Simulation summary

scalar-relativistic MP2 predicts that a neutral Ti atom interacting with a neutral Ni atom in vacuum (state: lowest found, energy reference: free atoms) (remark: not checked against measurements; less sure, as one determinant describes the pair poorly; far from CCSD(T), as second order isn't enough) has a pair potential V(r) at r = 1.8 Å of -2.993 eV.